Within optB88-vdW, CaPdPtGe2 (space group I-4m2) is found to have a calculated band gap of 0.00 eV.
Within HSE06, Cd3SSeTe(10-10) surface (space group P63mc) (3.8 Å film) is found to have a calculated band gap of 2.26 eV.
Within HSE06, a slab model of the (110) surface of V3W6Cr2 (about 8 Å thick (on the ordered crystal's own axes), with Mo for the outermost Cr) is found to have a calculated band gap of 0.00 eV.
Within HSE06, the (100) surface of Au4Ag3Sn2 (space group C2/m) (13.1 Å film) is found to have a calculated band gap of 0.00 eV.
The (11-20) surface of RhPt2Zn (space group R-3m) (9.6 Å film) was studied in HISS, where its calculated band gap equals 0.00 eV.
Within GLLB-SC, KCdAs(100) surface (space group P4/nmm) (11.3 Å film) is found to have a calculated band gap of 1.18 eV.
Within HSE06, Ag4Al3 (space group Cm) is found to have a calculated band gap of 0.00 eV.
Co4ZnSi3 (space group R3) was studied in TM, where its calculated band gap equals 0.00 eV.